Simulation summary

We ran LDA on trigonal Nb$_{2}$ZrCN$_{2}$ (P-3m1, no. 164) and found that its density of states within about 0.4 eV of the Fermi level is 0.389 states/eV per atom. When the (0001) facet of hexagonal GaZn$_{2}$Rh (P6$_{3}$/mmc, no. 194) (7.9 Å thick layer) is calculated with r²SCAN+D3(BJ), the calculated band gap is 0.0 eV. When neutral V$_{N}$ in tetragonal In$_{4}$NPAs$_{2}$ (P-42m, no. 111) (32-atom supercell, elemental reference states) is calculated with PET-OMat-S (machine-learned potential), the defect formation energy is 0.7 eV. We ran HISS on the (110) facet of tetragonal CuPt$_{4}$Co$_{3}$ (P4/mmm, no. 123) (5.7 Å thick layer) (remark: doubtful: the cells may be in different spin or electronic states, so their differences needn't come from the stated change) and found that its work function is 4.9 eV. When the (10-11) surface of Pt2PdGe4 (R-3m) (10.2 Å film) is calculated with HISS, the calculated band gap is 0.0 eV. When orthorhombic In$_{5}$P$_{2}$AsSb$_{2}$ (Imm2, no. 44) is calculated with HISS, the calculated band gap is 0.5 eV. We ran r²SCAN+D3(BJ)-ATM on Ca$_{Sn}$ in tetragonal CZTSe (Cu$_{2}$ZnSnSe$_{4}$) (I-42m, no. 121) (1 of 4 replaced) and found that its substitution energy is -1.8 eV. We ran LDA on AgGa2Se4 (I-4) and found that its density of states within about 0.4 eV of the Fermi level is 0.622 states/eV per atom.